We ran PET-OMAD-S (machine-learned potential) on a (110)-oriented surface of Sr3PbTe4 (P4/mmm) (16.4 Å film) and found that its surface energy is 0.27 J/m2.
We ran r2SCAN on a (100)-oriented surface of In2GaAs3 (Cmc21) (12.3 Å film) and found that its surface energy is 0.52 J/m2.
We ran PBEsol on a (100)-oriented surface of LaPtGa3 (I4mm) (4.3 Å film) and found that its surface energy is 1.28 J/m2.
We ran PBEsol on a (001)-oriented surface of Na3Ca2TaO6 (Fddd) (4.9 Å film) and found that its surface energy is 1.07 J/m2.
We ran LDA on a (110)-oriented surface of In3As2Sb (Cmc21) (4.3 Å film) (remark: doubtful: it includes the strain energy of another functional's geometry) and found that its surface energy is 0.50 J/m2.
We ran r2SCAN+SOC on a (100)-oriented surface of Pt4CuSn (C2/m) (8.8 Å film) and found that its surface energy is 1.43 J/m2.
We ran bond-order (force field) on a (010)-oriented surface of ordered Cd0.75Zn0.25Te (Pmc21) (15.6 Å film) and found that its surface energy is 0.50 J/m2.
When a (100)-oriented surface of CaCuAl (I4/mmm) (8.6 Å film) is calculated with r2SCAN (remark: doubtful: it includes the strain energy of another functional's geometry), the surface energy is 1.00 J/m2.
When a (100)-oriented surface of Pt7Ag5 (P2/m) (5.9 Å film) is calculated with PBEsol, the surface energy is 1.94 J/m2.
When a (110)-oriented surface of Sc5Ni4Zn (P4/mmm) (8.9 Å film) is calculated with MACE-MPA-0 (machine-learned potential), the surface energy is 1.12 J/m2.
We ran r2SCAN on the (11-20) surface of SrCrF6 (R-3m) (10.7 Å film) (remark: doubtful: the reference from which the result counts may be unsound) and found that its surface energy is 0.14 J/m2.
We ran BEEF-vdW on the (10-10) surface of Sr2MgNiIn6 (P-3m1) (12.0 Å film) (remark: doubtful: it includes the strain energy of another functional's geometry) and found that its surface energy is 0.49 J/m2.
We ran HSE06 on the (10-11) surface of TiPt2Al4 (R-3m) (10.9 Å film) (remark: doubtful: it includes the strain energy of another functional's geometry) and found that its surface energy is 1.84 J/m2.
When the (11-20) surface of PdNi2InSb (P3m1) (8.4 Å film) is calculated with PBEsol, the surface energy is 1.20 J/m2.
We ran PBEsol on a (11-20)-oriented surface of Ni2AgIn2 (P3m1) (8.6 Å film) and found that its surface energy is 1.17 J/m2.
We ran MACE-MPA-0 (machine-learned potential) on a (110)-oriented surface of MnFeS3 (P21/m) (11.2 Å film) and found that its surface energy is 0.84 J/m2.
When a (0001)-oriented surface of ZrTi2Ni9 (R-3m) (18.7 Å film) is calculated with HSE12s (remark: doubtful: it includes the strain energy of another functional's geometry), the surface energy is 2.25 J/m2.
We ran PBEsol on the (11-20) surface of ZnO (R3m) (8.1 Å film) and found that its surface energy is 1.05 J/m2.
We ran HSE03 on the (010) surface of Hf3Pt2PdZnIn2 (Amm2) (6.4 Å film) (remark: doubtful: it includes the strain energy of another functional's geometry) and found that its surface energy is 1.80 J/m2.
We ran r2SCAN+D3(BJ)-ATM on a (010)-oriented surface of CuIn2Se3Cl (Cm) (6.1 Å film) (remark: doubtful: it includes the strain energy of another functional's geometry) and found that its surface energy is 0.57 J/m2.
We ran PET-MAD-S 1.6 (machine-learned potential) on a (001)-oriented surface of Pd6AuIn5 (Immm) (20.5 Å film) and found that its surface energy is 0.98 J/m2.
We ran HSE06 on a (110)-oriented surface of Ga2GeTe (I-42d) (12.6 Å film) and found that its surface energy is 0.56 J/m2.
We ran PET-MAD-S 1.6+D3(BJ) (machine-learned potential) on a (010)-oriented surface of MgBeSe2 (Cm) (7.7 Å film) and found that its surface energy is 0.59 J/m2.
We ran r2SCAN+SOC on a (001)-oriented surface of Y2Sb (P4/nmm) (8.4 Å film) (remark: doubtful: it includes the strain energy of another functional's geometry) and found that its surface energy is 0.86 J/m2.
When a (10-10)-oriented surface of Sr2CdO3 (P-3m1) (12.3 Å film) is calculated with PBEsol, the surface energy is 1.27 J/m2.
When a (110)-oriented surface of Hf2ZnSi (P21/m) (8.9 Å film) is calculated with BEEF-vdW (remark: doubtful: it includes the strain energy of another functional's geometry), the surface energy is 2.37 J/m2.
When a (10-10)-oriented surface of HfNiAuAl (P-3m1) (11.0 Å film) is calculated with HSE06 (remark: doubtful: it includes the strain energy of another functional's geometry), the surface energy is 2.25 J/m2.
We ran r2SCAN on a (110)-oriented surface of SrScCuTe3 (Cmcm) (8.0 Å film) and found that its surface energy is 0.51 J/m2.
We ran PBEsol on a (010)-oriented surface of BaMo2F8 (Immm) (8.3 Å film) (remark: not the ground state) and found that its surface energy is 0.07 J/m2.
When a (001)-oriented surface of La2NiAgZn (P21/m) (6.9 Å film) is calculated with r2SCAN+rVV10, the surface energy is 0.95 J/m2.
When a (100)-oriented surface of Hf5N4 (I4/m) (7.1 Å film) is calculated with r2SCAN+D3(BJ) (remark: doubtful: it includes the strain energy of another functional's geometry), the surface energy is 2.62 J/m2.
When a (100)-oriented surface of NiBi (Cmcm) (9.2 Å film) is calculated with MS-PBEl (remark: doubtful: it includes the strain energy of another functional's geometry), the surface energy is 0.77 J/m2.